Q: What does DFT (PBEsol) give for a substitutional lead impurity at the aluminum site (next to 8 Al, 2 Mo and 2 Nb) in TaNbMoAl₉ (Fmm2) (1 in 27)?
A: The density of states within about 0.4 eV of the Fermi level is 0.370 states/eV per atom.

Task: estimate the DFT (PBEsol) result for a substitutional silicon impurity at the aluminum site in Ti₃ZnAl₂ (P4/mmm) (1 in 18).
Answer: density of states within about 0.4 eV of the Fermi level 0.901 states/eV per atom

Q: What does DFT (PBEsol) give for a substitutional aluminum impurity at the gallium site in Hf₄FeGa (P4/mcc) (1 in 4)?
A: The density of states within about 0.4 eV of the Fermi level is 1.147 states/eV per atom.

Task: estimate the TM result for UCoGa₅ (P4/mmm).
Answer: density of states within about 0.4 eV of the Fermi level 0.878 states/eV per atom